At the r²SCAN level, TiNi₂Cu (P4/mmm, #123) shows a volumetric mass density of 7.97 g/cm3, a cohesive energy of 4.67 eV per atom and a density of states at the Fermi level of 1.07 per eV per atom.
At the r2SCANh level, LuAuO2 (P63/mmc) shows a calculated band gap of 3.54 eV.